Ba2Sr3Pd (Immm, No. 71), -2.4% biaxial strain in the (001) plane; r2SCAN+SOC; electronic density of states near the Fermi level (within about 0.2 eV) 0.854 states/eV per atom; E(ε) − E(0) 5.748 meV/atom; average in-plane stress (tensile positive) -0.782 GPa
MgCd2Te3 (P-3m1, No. 164); r2SCAN+D3(BJ); electronic density of states near the Fermi level (within about 0.2 eV) 0.273 states/eV per atom